DFT results

mBEEF gives the K2MgGeS4(100) surface [I-42m] (11.4 Å thin film) an EA of 3.08 eV.